Relaxed structures from a DFT study of the Zn vacancy at the threading screw (c-type) dislocation in ZnO (P63mc)

They can include metastable forms and reference structures, such as a clean host or a free molecule. Learned potentials proposed many of the starting structures, and made any amorphous part.

The defect in the dipole's cell (O336Zn335, charge +1, net moment 1 μB), relaxed in r2SCAN:
671
Lattice="17.7143 -19.567 2.6031 20.9673 19.567 -2.603 0 0 10.4225" pbc="T T T"
O 27.637 12.123 -1.478
O 18.016 12.13 -1.383
O 16.401 14.91 -1.352
O 21.208 12.141 -1.252
O 24.426 12.138 -1.286
Zn 14.746 10.25 -1.069
O 19.577 14.977 -1.128
O 22.808 14.961 -1.079
Zn 16.387 7.486 -0.86
Zn 27.689 10.239 -0.905
Zn 26.068 7.446 -0.782
Zn 17.988 10.255 -0.788
Zn 16.349 13.015 -0.839
O 21.167 17.77 -0.793
Zn 19.601 7.448 -0.674
Zn 21.212 10.255 -0.672
Zn 24.45 10.252 -0.713
Zn 26.074 13.042 -0.692
Zn 24.467 4.643 -0.559
Zn 17.985 4.654 -0.59
Zn 22.839 7.449 -0.649
Zn 19.583 13.066 -0.628
Zn 22.825 13.051 -0.58
Zn 21.223 4.656 -0.497
Zn 17.925 15.85 -0.496
Zn 21.188 15.839 -0.371
O 35.619 1.874 -0.186
O 5.119 4.657 -0.098
Zn 27.64 -0.896 0.142
Zn 1.861 0.898 0.128
Zn 5.099 0.889 0.115
O 8.297 4.776 0.092
Zn 14.602 -0.896 0.185
Zn 8.3 0.844 0.205
Zn 37.298 0.891 0.193
O 9.76 2.124 0.185
O 34.041 4.645 0.282
Zn 34.061 0.831 0.414
O 32.315 1.821 0.361
O 9.989 7.469 0.413
Zn 16.348 -3.67 0.514
Zn 26.057 -3.672 0.488
Zn 6.718 3.669 0.511
O 11.448 -4.647 0.63
Zn 30.796 -1.354 0.638
O 11.639 4.649 0.607
O 11.596 10.281 0.551
O 30.951 -4.656 0.671
O 30.818 4.633 0.744
Zn 11.53 1.54 0.766
O 13.209 7.476 0.782
Zn 27.621 -6.532 0.905
Zn 29.168 -3.843 0.93
Zn 13.128 -3.596 0.864
Zn 9.821 3.926 0.933
Zn 8.278 6.587 0.855
O 29.236 7.445 0.925
O 14.801 10.297 0.913
O 8.268 -4.615 1.106
O 32.636 -1.946 1.138
O 29.179 1.845 1.131
O 13.434 1.994 1.089
Zn 32.521 3.685 1.066
O 14.829 4.699 1.134
O 16.419 7.481 1.121
O 27.623 10.243 1.075
O 16.375 13.153 1.137
O 9.945 -1.717 1.218
O 27.601 4.653 1.167
Zn 11.534 6.534 1.215
O 26.011 7.452 1.196
O 18.005 10.305 1.191
Zn 11.559 -6.504 1.254
Zn 30.852 -6.518 1.31
O 19.603 7.45 1.306
O 22.815 7.449 1.332
O 21.204 10.283 1.308
O 24.413 10.28 1.268
O 26.023 13.092 1.291
Zn 9.944 -9.33 1.397
O 5.077 -4.613 1.421
O 17.989 4.613 1.392
O 24.43 4.616 1.423
Zn 30.908 6.5 1.373
Zn 13.133 9.351 1.377
O 19.591 13.125 1.352
O 22.803 13.098 1.399
Zn 9.963 -3.698 1.525
O 21.21 4.62 1.485
Zn 14.72 12.16 1.548
O 17.944 15.948 1.482
Zn 8.339 -6.517 1.626
O 6.688 -1.813 1.598
Zn 30.928 1.135 1.586
O 26.079 1.797 1.61
Zn 29.279 3.755 1.63
Zn 29.294 9.312 1.551
O 21.175 15.905 1.608
Zn 32.415 -3.783 1.713
O 16.353 1.768 1.656
O 19.595 1.803 1.729
O 22.843 1.803 1.727
Zn 13.144 3.833 1.657
Zn 27.672 6.538 1.721
Zn 14.75 6.592 1.65
Zn 16.356 9.361 1.703
O 3.461 -1.807 1.765
O 35.595 -1.764 1.777
Zn 26.045 9.319 1.809
Zn 27.65 12.081 1.76
Zn 17.942 12.167 1.845
Zn 16.243 15.008 1.835
Zn 17.967 6.523 1.897
Zn 24.442 6.518 1.944
Zn 19.578 9.334 1.891
Zn 22.816 9.329 1.928
Zn 24.429 12.13 1.945
Zn 6.74 -3.746 2.019
O 21.211 -0.986 2.045
Zn 16.334 3.723 1.989
Zn 26.078 3.726 2.029
Zn 21.205 6.526 2
Zn 21.181 12.138 1.978
O 17.929 -0.997 2.071
O 24.478 -0.993 2.053
O 27.701 -1.003 2.126
O 1.86 0.977 2.112
O 5.122 0.981 2.104
Zn 19.524 14.95 2.108
Zn 22.793 14.922 2.15
Zn 3.48 -3.736 2.192
O 14.562 -1.051 2.22
Zn 27.737 0.95 2.238
O 8.35 1.01 2.208
O 37.283 0.979 2.177
Zn 19.583 3.731 2.163
Zn 22.831 3.727 2.171
O 19.581 -3.757 2.346
O 22.843 -3.754 2.349
Zn 8.237 -0.927 2.295
Zn 11.038 -0.64 2.28
Zn 14.639 0.954 2.283
O 30.758 -0.679 2.398
Zn 17.968 0.943 2.441
Zn 24.48 0.947 2.421
O 34.002 0.963 2.407
Zn 21.131 17.705 2.424
O 19.579 -14.916 2.464
O 21.209 -6.529 2.536
O 16.322 -3.759 2.494
O 26.102 -3.745 2.479
Zn 1.84 -0.956 2.521
Zn 5.093 -0.961 2.461
Zn 33.831 -1.048 2.475
Zn 37.237 -0.965 2.539
Zn 21.221 0.944 2.459
O 6.748 3.758 2.503
O 16.318 -14.92 2.586
O 21.206 -12.117 2.608
O 19.585 -9.327 2.639
O 17.963 -6.535 2.604
O 24.467 -6.525 2.623
O 17.958 -12.134 2.652
O 24.426 -12.067 2.719
O 22.823 -9.302 2.661
O 11.537 1.119 2.71
O 14.712 -12.127 2.85
O 16.345 -9.347 2.766
O 26.082 -9.304 2.844
O 14.721 -6.577 2.822
Zn 16.3 -1.813 2.845
Zn 19.579 -1.833 2.775
Zn 22.842 -1.827 2.777
Zn 3.489 1.827 2.829
O 8.348 6.575 2.832
O 27.703 -6.499 2.886
O 13.074 -3.798 2.854
O 29.321 -3.705 2.878
Zn 26.083 -1.806 2.873
Zn 6.708 1.828 2.926
O 9.946 3.851 2.885
Zn 21.203 -15.886 3.013
O 13.099 -9.327 3.037
Zn 21.212 -4.622 3.035
Zn 35.694 1.787 3.006
Zn 17.972 -15.886 3.054
Zn 17.98 -4.627 3.108
Zn 24.449 -4.614 3.103
Zn 29.288 -1.737 3.107
O 32.479 3.738 3.052
Zn 5.098 4.642 3.122
Zn 19.596 -13.082 3.2
Zn 22.813 -13.074 3.235
O 11.477 -12.128 3.167
Zn 19.601 -7.442 3.218
Zn 22.82 -7.418 3.235
O 11.485 -6.511 3.236
Zn 9.811 1.923 3.236
O 11.597 6.5 3.198
Zn 14.75 -15.899 3.256
Zn 16.369 -13.085 3.322
Zn 17.993 -10.274 3.311
Zn 21.207 -10.256 3.262
O 30.92 -6.452 3.292
Zn 14.775 -4.678 3.317
Zn 24.413 -10.212 3.374
O 9.88 -9.318 3.377
Zn 16.393 -7.466 3.352
Zn 26.038 -7.418 3.413
Zn 27.639 -4.594 3.39
Zn 13.191 -1.937 3.413
Zn 8.25 4.692 3.397
O 30.851 6.481 3.355
O 13.203 9.3 3.356
Zn 14.767 -10.266 3.507
O 9.757 -3.838 3.497
O 30.797 1.31 3.52
Zn 34.16 4.645 3.508
O 29.241 9.297 3.533
O 14.816 12.116 3.523
Zn 13.153 -13.075 3.59
Zn 27.643 -10.224 3.629
O 8.241 -6.551 3.608
Zn 32.643 1.847 3.555
O 13.139 3.59 3.626
O 29.184 3.756 3.612
O 14.785 6.462 3.625
Zn 9.924 7.464 3.631
Zn 13.163 -7.456 3.657
Zn 29.245 -7.407 3.732
O 32.443 -3.481 3.692
O 27.617 6.516 3.702
O 16.404 9.292 3.68
O 27.619 12.104 3.741
Zn 11.549 -10.268 3.817
Zn 11.538 -4.627 3.826
O 26.015 9.312 3.788
Zn 11.541 10.281 3.783
O 18.007 12.128 3.822
O 16.408 14.959 3.814
Zn 30.804 -4.585 3.892
Zn 11.473 4.648 3.86
O 17.998 6.465 3.876
O 24.42 6.474 3.925
O 19.609 9.299 3.87
O 22.815 9.309 3.909
O 24.42 12.144 3.926
Zn 9.942 -7.46 4.025
O 6.66 -3.651 4.01
O 11.339 -1.38 3.987
O 16.372 3.644 3.968
O 26.033 3.643 4.015
Zn 30.932 4.606 3.963
O 21.211 6.48 3.979
Zn 13.121 7.45 4.028
O 21.203 12.14 3.959
O 19.595 3.671 4.141
Zn 14.745 10.253 4.144
O 19.573 14.976 4.092
O 22.809 14.965 4.132
O 3.437 -3.671 4.173
O 27.665 0.803 4.241
O 22.818 3.666 4.15
Zn 29.306 7.428 4.151
O 8.16 -0.799 4.277
O 14.623 0.835 4.286
Zn 12.796 1.731 4.341
Zn 14.693 4.615 4.329
Zn 16.349 7.438 4.347
Zn 27.679 10.221 4.315
Zn 16.35 13.065 4.332
Zn 8.257 -4.766 4.384
Zn 9.542 -2.144 4.367
O 5.027 -0.881 4.442
O 17.95 0.885 4.419
O 21.213 0.887 4.439
O 24.457 0.868 4.403
Zn 29.216 1.961 4.388
Zn 27.653 4.694 4.416
Zn 26.048 7.457 4.436
Zn 17.97 10.25 4.412
O 21.168 17.777 4.409
O 1.798 -0.892 4.502
O 33.813 -0.87 4.464
O 37.202 -0.887 4.52
Zn 19.582 7.442 4.532
Zn 21.201 10.253 4.537
Zn 24.438 10.259 4.5
Zn 26.068 13.051 4.52
Zn 5.077 -4.652 4.645
Zn 17.945 4.637 4.623
Zn 22.825 7.448 4.562
Zn 19.574 13.062 4.58
Zn 22.818 13.055 4.63
Zn 21.206 4.649 4.713
Zn 24.452 4.64 4.652
Zn 17.926 15.87 4.707
O 16.359 -1.879 4.834
O 19.618 -1.876 4.759
O 22.906 -1.872 4.761
Zn 31.995 -1.803 4.795
Zn 26.106 1.842 4.843
O 3.491 1.872 4.812
Zn 16.259 1.852 4.788
Zn 21.188 15.846 4.831
Zn 6.647 -1.875 4.917
O 26.253 -1.852 4.859
Zn 35.506 -1.834 4.931
O 6.793 1.862 4.912
Zn 19.578 1.866 4.947
O 17.96 -15.819 5.036
O 21.213 -15.816 4.995
O 21.243 -4.643 5.018
Zn 3.428 -1.876 5
O 29.764 -1.815 5.045
O 35.602 1.847 4.999
Zn 22.847 1.859 4.951
O 17.975 -4.652 5.09
O 24.532 -4.629 5.088
O 5.139 4.648 5.106
O 14.713 -15.839 5.237
O 19.597 -13.036 5.181
O 22.84 -13.02 5.217
O 21.224 -10.229 5.243
O 19.605 -7.441 5.199
O 22.864 -7.417 5.215
O 10.112 1.886 5.165
O 16.343 -13.045 5.304
O 17.984 -10.26 5.291
O 16.38 -7.492 5.332
O 14.79 -4.774 5.299
Zn 17.998 -0.897 5.29
Zn 21.258 -0.909 5.27
Zn 24.552 -0.907 5.281
Zn 27.961 -0.904 5.311
Zn 1.86 0.9 5.341
Zn 5.125 0.892 5.332
O 24.468 -10.202 5.352
O 26.127 -7.411 5.392
O 27.833 -4.589 5.365
O 13.325 -2.126 5.389
Zn 14.79 -0.853 5.402
Zn 8.465 0.888 5.414
Zn 37.284 0.882 5.414
O 8.396 4.658 5.367
Zn 17.959 -17.744 5.47
O 14.726 -10.25 5.489
O 32.394 1.885 5.548
O 34.05 4.654 5.492
O 13.111 -13.041 5.571
O 27.708 -10.235 5.608
O 13.096 -7.462 5.642
Zn 19.616 -3.68 5.578
Zn 22.868 -3.679 5.576
Zn 34.051 0.812 5.59
O 10 7.455 5.611
Zn 19.594 -14.938 5.696
O 29.348 -7.437 5.71
Zn 16.374 -3.671 5.705
Zn 26.124 -3.646 5.713
Zn 6.732 3.667 5.741
Zn 16.372 -14.949 5.816
Zn 21.206 -12.109 5.839
O 11.49 -10.27 5.799
Zn 17.998 -6.485 5.83
Zn 21.223 -6.473 5.77
O 11.441 -4.644 5.826
O 11.625 4.645 5.833
O 11.597 10.262 5.763
Zn 17.993 -12.137 5.886
Zn 19.603 -9.297 5.87
Zn 22.818 -9.27 5.897
Zn 24.462 -6.456 5.857
O 31.023 -4.635 5.872
Zn 24.403 -12.074 5.964
Zn 16.397 -9.34 6.002
O 9.87 -7.466 6.01
Zn 11.55 -1.544 5.971
O 30.824 4.621 5.956
Zn 8.327 6.505 6.05
O 13.197 7.449 6.005
Zn 14.779 -12.125 6.08
Zn 26.052 -9.267 6.073
Zn 14.811 -6.582 6.071
Zn 27.693 -6.429 6.1
Zn 13.264 -3.926 6.14
Zn 29.383 -3.519 6.052
Zn 9.947 3.594 6.077
O 29.238 7.45 6.134
O 14.803 10.264 6.123
Zn 13.16 -9.332 6.267
O 9.643 -1.99 6.312
Zn 32.543 3.715 6.318
O 14.806 4.614 6.303
O 16.404 7.444 6.325
O 27.643 10.277 6.295
O 16.429 13.054 6.316
Zn 11.556 -12.142 6.401
Zn 11.548 -6.528 6.439
O 8.245 -4.692 6.362
O 13.133 1.716 6.414
O 29.18 1.83 6.357
O 27.621 4.643 6.395
O 26.024 7.458 6.415
O 18.016 10.256 6.392
Zn 30.863 -6.47 6.535
Zn 30.961 1.108 6.539
Zn 11.518 6.504 6.451
O 19.611 7.436 6.513
O 22.824 7.445 6.543
O 21.217 10.273 6.518
O 24.426 10.282 6.48
O 26.045 13.103 6.5
Zn 9.946 -9.34 6.608
O 5.074 -4.603 6.627
O 17.992 4.615 6.608
O 24.443 4.61 6.634
Zn 30.907 6.497 6.574
Zn 13.133 9.327 6.586
O 19.612 13.1 6.562
O 22.824 13.093 6.61
O 32.444 -1.738 6.691
Zn 13.113 3.696 6.722
O 21.22 4.615 6.695
Zn 14.741 12.13 6.739
O 18.001 15.931 6.7
O 16.386 1.808 6.786
O 26.106 1.767 6.831
Zn 14.737 6.515 6.823
Zn 29.302 9.318 6.762
O 21.22 15.898 6.812
Zn 8.326 -6.587 6.875
Zn 9.934 -3.831 6.877
Zn 32.454 -3.669 6.88
O 6.716 -1.768 6.892
O 35.628 -1.754 6.924
O 19.61 1.805 6.931
O 22.86 1.797 6.935
Zn 29.297 3.744 6.871
Zn 27.682 6.538 6.94
Zn 16.356 9.325 6.903
O 3.464 -1.798 6.984
Zn 26.066 9.334 7.02
Zn 17.968 6.524 7.105
Zn 19.596 9.315 7.103
Zn 22.832 9.325 7.138
Zn 17.987 12.102 7.059
Zn 16.402 14.84 7.097
Zn 6.737 -3.724 7.221
Zn 16.335 3.741 7.209
Zn 26.087 3.707 7.234
Zn 21.214 6.52 7.209
Zn 24.453 6.515 7.154
Zn 21.209 12.126 7.189
Zn 24.456 12.134 7.155
O 27.941 -1.081 7.314
O 17.974 -0.99 7.28
O 21.253 -0.989 7.255
O 24.554 -1.004 7.265
O 1.862 0.983 7.324
O 5.143 0.994 7.317
Zn 19.587 14.923 7.311
Zn 3.48 -3.729 7.408
O 14.742 -1.014 7.404
O 8.507 1.046 7.449
O 37.265 0.992 7.396
Zn 19.591 3.731 7.366
Zn 22.841 3.722 7.38
Zn 22.836 14.916 7.36
O 17.922 -17.699 7.454
Zn 8.436 -0.96 7.513
Zn 12.031 0.649 7.475
Zn 14.837 0.925 7.488
Zn 27.755 0.898 7.452
O 19.605 -3.756 7.56
O 22.872 -3.759 7.555
Zn 33.971 -0.91 7.593
Zn 24.49 0.937 7.638
Zn 17.985 0.953 7.635
O 33.987 1.06 7.59
Zn 21.228 17.689 7.646
O 19.581 -14.922 7.677
O 21.222 -6.534 7.748
O 16.345 -3.76 7.697
O 26.141 -3.758 7.688
Zn 1.84 -0.95 7.73
Zn 37.248 -0.955 7.747
Zn 5.102 -0.947 7.684
Zn 21.232 0.944 7.665
O 6.757 3.755 7.721
O 16.31 -14.932 7.798
O 21.217 -12.126 7.82
O 17.973 -6.541 7.812
O 24.476 -6.526 7.835
O 17.96 -12.14 7.865
O 24.462 -12.111 7.94
O 19.591 -9.333 7.85
O 22.838 -9.318 7.874
O 11.553 -1.116 7.907
O 16.351 -9.348 7.981
O 14.742 -6.57 8.049
O 29.414 -3.703 8.04
Zn 19.62 -1.83 7.989
Zn 22.894 -1.83 7.976
Zn 26.2 -1.812 8.022
Zn 3.501 1.831 8.034
O 8.358 6.574 8.026
O 14.717 -12.124 8.061
O 26.087 -9.313 8.051
O 27.723 -6.513 8.076
O 13.14 -3.852 8.093
Zn 16.389 -1.83 8.115
Zn 6.776 1.809 8.078
O 10.002 3.795 8.067
Zn 21.213 -15.885 8.223
O 13.101 -9.324 8.247
Zn 21.239 -4.624 8.246
Zn 35.676 1.807 8.248
Zn 17.971 -15.89 8.266
Zn 18.005 -4.633 8.309
Zn 24.482 -4.611 8.32
O 32.452 3.696 8.299
Zn 5.106 4.629 8.343
Zn 19.601 -13.086 8.413
Zn 22.824 -13.083 8.449
O 11.48 -12.124 8.383
Zn 19.612 -7.446 8.429
Zn 22.835 -7.428 8.444
O 11.487 -6.498 8.423
Zn 13.276 -1.923 8.43
Zn 29.457 -1.769 8.432
O 30.765 1.03 8.44
O 11.593 6.509 8.433
Zn 14.742 -15.922 8.465
Zn 16.368 -13.094 8.533
Zn 17.999 -10.28 8.526
Zn 21.215 -10.262 8.473
O 30.924 -6.487 8.519
Zn 27.721 -4.592 8.536
Zn 8.305 4.677 8.533
Zn 24.432 -10.242 8.577
O 9.884 -9.299 8.59
Zn 16.411 -7.473 8.578
Zn 26.057 -7.42 8.607
Zn 14.842 -4.685 8.603
Zn 9.88 1.933 8.628
O 30.843 6.471 8.558
O 13.202 9.311 8.566
Zn 14.77 -10.264 8.723
O 13.311 3.833 8.694
Zn 34.142 4.622 8.722
O 29.244 9.294 8.743
O 14.818 12.112 8.723
Zn 13.16 -13.069 8.807
Zn 27.642 -10.244 8.836
O 9.943 -3.588 8.847
Zn 32.527 1.78 8.778
O 29.222 3.647 8.848
O 14.833 6.547 8.805
Zn 13.165 -7.451 8.858
Zn 29.245 -7.426 8.943
O 8.296 -6.461 8.851
O 32.608 -3.775 8.857
O 27.636 6.482 8.918
Zn 9.917 7.455 8.851
O 16.42 9.325 8.885
Zn 11.55 -10.262 9.032
Zn 11.536 4.627 9.03
O 26.03 9.307 8.999
Zn 11.53 10.259 8.993
Zn 11.612 -4.644 9.077
Zn 30.842 -4.612 9.102
O 18.013 6.479 9.088
O 24.43 6.475 9.133
O 19.619 9.302 9.084
O 22.823 9.308 9.119
O 6.706 -3.647 9.2
O 31.112 -1.039 9.164
O 11.728 1.365 9.193
O 16.404 3.647 9.2
O 26.038 3.641 9.215
Zn 30.921 4.608 9.183
O 21.223 6.484 9.189
Zn 13.134 7.457 9.221
Zn 9.962 -7.445 9.256
O 19.618 3.673 9.347
O 3.479 -3.674 9.388
O 27.653 0.773 9.443
O 22.829 3.672 9.359
Zn 29.308 7.428 9.367
O 8.462 -0.842 9.514
O 14.898 0.794 9.469
Zn 6.729 -7.434 9.569
Zn 8.39 -4.613 9.554
Zn 32.785 -2.02 9.58
Zn 10.296 -1.735 9.569
O 34.235 -0.757 9.604
O 18.026 0.874 9.616
O 21.232 0.884 9.645
O 24.453 0.874 9.616
Zn 29.343 1.808 9.578
Zn 13.52 2.14 9.566
Zn 27.689 4.642 9.612
Zn 14.812 4.762 9.58
O 1.875 -0.894 9.712
O 5.133 -0.891 9.663
O 37.334 -0.88 9.729
Zn 5.133 -4.639 9.858
Zn 6.827 -1.857 10.022
O 19.569 -1.879 9.972
O 22.832 -1.886 9.958
O 26.066 -1.906 10.004
Zn 26.112 1.85 10.045
O 3.482 1.876 10.017
O 16.273 -1.867 10.101
O 6.73 1.877 10.069
Zn 16.414 1.869 10.104
O 17.958 -15.814 10.245
O 21.215 -15.811 10.203
O 21.206 -4.651 10.227
Zn 3.513 -1.875 10.203
Zn 35.717 -1.873 10.221
Zn 19.621 1.876 10.168
Zn 22.852 1.87 10.166
O 24.466 -4.657 10.301
O 17.936 -4.65 10.294
O 14.711 -15.824 10.444
O 19.587 -13.033 10.392
O 22.832 -13.033 10.428
O 19.579 -7.44 10.41
O 22.833 -7.434 10.423
O 29.145 -2.118 10.438
O 12.95 -1.892 10.359
O 16.338 -13.039 10.513
O 17.964 -10.246 10.504
O 21.208 -10.235 10.453
O 27.669 -4.74 10.518
Zn 17.946 -0.899 10.508
Zn 21.207 -0.908 10.482
Zn 24.449 -0.905 10.486
O 24.445 -10.227 10.555
O 16.334 -7.453 10.555
O 26.069 -7.468 10.589
O 14.679 -4.659 10.574
Zn 17.955 -17.739 10.678
O 14.715 -10.25 10.702
O 13.102 -13.056 10.787
O 27.696 -10.247 10.819
O 13.079 -7.457 10.84
Zn 19.585 -3.684 10.787
Zn 22.826 -3.683 10.788
Zn 19.595 -14.936 10.905
O 29.318 -7.456 10.928
Zn 16.37 -14.941 11.025
Zn 21.203 -12.115 11.05
O 11.486 -10.269 11.012
Zn 17.978 -6.48 11.046
Zn 21.203 -6.479 10.979
Zn 17.984 -12.126 11.095
Zn 19.592 -9.297 11.081
Zn 22.807 -9.284 11.103
Zn 24.431 -6.479 11.063
Zn 24.405 -12.099 11.162
Zn 16.375 -9.314 11.211
O 9.88 -7.453 11.234
Zn 14.768 -12.128 11.291
Zn 26.025 -9.31 11.284
Zn 14.754 -6.503 11.268
Zn 13.153 -9.319 11.477
Zn 11.548 -12.143 11.608
O 17.937 -17.689 12.661
